Simulation summary

layered hexagonal (held flat) ZnO with Se on 2.08% of the anion sites (stress-free, Zn48O47Se cell) was studied in HSE06 on r²SCAN+rVV10 geometries (remark: this method missed its lab check), where its theoretical band gap (counting any defect levels) equals 2.2 eV. wurtzite GaN with 25% Cr on the cation sublattice (fully relaxed, one Ga36Cr12N48 SQS, uniform switching through the layered hexagonal (P6_3/mmc) structure) was studied in HSE06 on r²SCAN+rVV10 geometries (remark: a structure has almost no gap, so the k-mesh may be too coarse; an electronic state is unsure), where its theoretical band gap (at the transition state) equals 1.5 eV. Within rev-vdW-DF2, a bilayer of GaSe-type Ga2SSe (S-Ga-Ga-Se from the bottom) on SnS2 in AbC AbbA stacking (stacking sequence read from the bottom up, capital letters denote anions, lattice-matched by strain) (remark: not checked against measurements) is found to have a theoretical band gap of 0.8 eV. polar o-HfO2 with 6.25% of the cations replaced by Ca and 3.12% of the O sites left vacant as compensation (in-plane lattice fixed to the polar phase's (001) plane at +2% biaxial strain, most stable orientation of this phase, one Hf30Ca2O62 special quasirandom structure) was studied in HSE06 on r²SCAN+rVV10 geometries (remark: not checked against measurements), where its theoretical band gap (counting any defect levels) equals 5.2 eV. Within HSE06 on r²SCAN+rVV10 geometries, (In, Y) co-doped layered hexagonal AlN with 4.17% In and 4.17% Y on the cation sites, layers held flat (zero pressure, one Al44In2Y2N48 SQS) (remark: this method missed its lab check) is found to have a theoretical band gap (counting any defect levels) of 4.0 eV.